First-principles data

BEEF-vdW run on CoPdSi(100) slab (space group P4/nmm), 10.5 Å film (remark: doubtful: it includes the strain energy of another functional's geometry) finished: surface energy σ = 1.96 J/m^2
DFT-LDA run on RhPdBi4(101) slab (space group P4/mmm), 7.7 Å film (remark: doubtful: it includes the strain energy of another functional's geometry) finished: surface energy σ = 0.77 J/m^2
PET-OMat-S (machine-learned potential) run on YScPt2(110) slab (space group Fm-3m), 9.5 Å film finished: surface energy σ = 0.90 J/m^2
DFT (PBEsol) run on CdHgTe2 (space group I-42d), (110) surface, 11.5 Å film finished: surface energy σ = 0.23 J/m^2
HSE06 hybrid DFT run on BaBi5(100) slab (space group Immm), 5.1 Å film (remark: doubtful: it includes the strain energy of another functional's geometry) finished: surface energy σ = 0.18 J/m^2
optB88-vdW run on Ti2CuH2(100) slab (space group I4/mmm), 4.7 Å film (remark: doubtful: it includes the strain energy of another functional's geometry) finished: surface energy σ = 1.99 J/m^2
HSE06 hybrid DFT run on Y3CuZn2(101) slab (space group P4/mmm), 13.2 Å film (remark: doubtful: it includes the strain energy of another functional's geometry) finished: surface energy σ = 1.36 J/m^2
r2SCAN meta-GGA run on SrCuZn3(100) slab (space group Cmcm), 12.0 Å film finished: surface energy σ = 0.87 J/m^2
DFT (PBEsol) run on CuGeSiP3 (space group Cm), (010) surface, 5.6 Å film finished: surface energy σ = 0.89 J/m^2
DFT (PBEsol) run on NaErCl4(001) slab (space group P2/c), 10.2 Å film finished: surface energy σ = 0.30 J/m^2
DFT-LDA run on V4C2PS (space group P-6m2), (11-20) surface, 6.1 Å film (remark: doubtful: it includes the strain energy of another functional's geometry) finished: surface energy σ = 2.73 J/m^2
HSE06 hybrid DFT run on orthorhombic CaFeO3(100) slab, 7.9 Å film (remark: doubtful: it includes the strain energy of another functional's geometry) finished: surface energy σ = 0.73 J/m^2
DFT (PBEsol) run on Hf2Ga5 (space group P4/mbm), (100) surface, 4.7 Å film finished: surface energy σ = 1.66 J/m^2
MACE-MPA-0 (machine-learned potential) run on SrNiGe2(11-20) slab (space group R-3m), 8.0 Å film finished: surface energy σ = 0.74 J/m^2
HSE06 hybrid DFT run on TlGeI3(010) slab (space group Pnma), 8.6 Å film finished: surface energy σ = 0.07 J/m^2
DFT (PBEsol) run on MnCo3(11-20) slab (space group P-6m2), 3.7 Å film (remark: doubtful: the cells may differ in a second way, such as a distortion that only some of them made, so their differences needn't come from the stated change) finished: surface energy σ = 3.04 J/m^2